Computed values

formula; space group; system; theory; calculated minimum direct band gap [eV]; measured
vacancy-ordered double perovskite Cs2SnCl6; Fm-3m; at 6 GPa; HSE06@PBE; 3.532; Cs2SnCl6 (vacancy-ordered double perovskite, Fm-3m) at ambient pressure: band gap 3.9 eV
Mg2Si; No. 225; -0.8% uniaxial strain along [111]; B3LYP; 3.071; unstrained Mg2Si (fluorite, Fm-3m): smallest direct gap 2.1 eV (Γ15 to Γ1 transition, from optical spectra)
B2NAs; P-4m2; -3% uniaxial strain along [110]; GFN1-xTB (tight binding); 2.218; -
ZnMg2N2; P-3m1; -; HSE06; 1.956; -